Computed values

Formula  Symmetry  Method  Fermi velocity (RMS average) [10⁵ m/s]  Plasma frequency along the a axis [eV]  b-axis plasma frequency [eV]  Plasma frequency for light polarized along c [eV]
tetragonal Hf2TcB2  P4/mbm, No. 127  r2SCAN meta-GGA  5.85  2.83  2.83  5.59